Computed values

GGA-PBE run on (010)-oriented ordered NbAs0.5P0.5 surface [No. 44], 8.5 Å thick film (remark: doubtful: it includes the strain energy of another functional's geometry) finished: surface energy = 2.48 J/m2
HSE06@PBE run on (001)-oriented rutile-type SiO2 surface, 8.1 Å thick film finished: ionization potential = 8.27 eV [expt.: SiO2 (amorphous): ionisation energy = 9.4 eV]